{"compound": "Zr₄GeSi", "space_group": "I422", "system": "(100) biaxial strain, ε = -3%", "method": "PBEsol", "frequency of the lowest Γ-point optical mode (negative values denote imaginary frequencies) [cm⁻¹]": 134.2}